DFT results

transition-state theory on rev-vdW-DF2//r2SCAN+rVV10 (no better than guessing on published processes) predicts that the initial uptake of (cyclopentadienyl)tris(dimethylamido)hafnium with no inhibitor on Si(100)-(2×1) surface with one OH and one H per dimer, all OH on one side of the row, against amorphous SiO2 with an OH density of 4.1 per nm² (under 10 Pa of precursor) (remark: this method missed its lab check on sticking probabilities; first steps on ideal surfaces, not a film's selectivity; one patch of a glass that a learned potential made; the slab has a lower form; this approach missed its lab check on selectivity) has a decadic logarithm of the precursor uptake rate on hydroxylated Si divided by that on SiO2 at 150 °C of 0.0, a decadic logarithm of the precursor uptake rate on hydroxylated Si divided by that on SiO2 at 250 °C of 0.0 and a decadic logarithm of the precursor uptake rate on hydroxylated Si divided by that on SiO2 at 350 °C of -0.3.